Computed values

PBEsol+SOC predicts that an orthorhombic ordered TiGa0.5Al0.5(110) slab in Pmmm (9.2 Å thick film) has a density of states within about 0.2 eV of the Fermi level of 1.102 states/eV per atom. GGA-PBE predicts that an orthorhombic Ru5Ni(100) slab in Pmn2_1 (8.1 Å thick film) has a density of states within about 0.2 eV of the Fermi level of 1.544 states/eV per atom. rVV10 predicts that a two-dimensional (2D) nanosheet of 2H-NbS2 (2-layer) has a density of states within about 0.2 eV of the Fermi level of 0.960 states/eV per atom. r²SCAN gives WSiC2 in R3m a density of states within about 0.2 eV of the Fermi level of 0.382 states/eV per atom and a mean Fermi velocity of 3.485 10⁵ m/s. GGA-PBE gives a (001) film of MnS (about 12 Å thick, with Cd for the outermost Mn) a density of states within about 0.2 eV of the Fermi level of 0.440 states/eV per atom, a spin polarisation near the Fermi level of 12.69 % and a largest spin moment on one atom of 3.895 μB. GGA-PBEsol predicts that the (110) surface of TiAuCu2 in P4/mmm (4.5 Å film) has a density of states within about 0.2 eV of the Fermi level of 0.952 states/eV per atom, a spin polarisation near the Fermi level of 16.84 % and a largest spin moment on one atom of 0.208 μB. RPBE predicts that a zinc-blende GaBi(110) slab in F-43m (11.2 Å thick film) (remark: doubtful) has a density of states within about 0.2 eV of the Fermi level of 0.045 states/eV per atom. GGA-PBEsol predicts that a β-FeB(001) slab in Pnma (4.0 Å thick film) has a density of states within about 0.2 eV of the Fermi level of 0.371 states/eV per atom, a spin polarisation near the Fermi level of -43.48 % and a largest spin moment on one atom of 2.390 μB.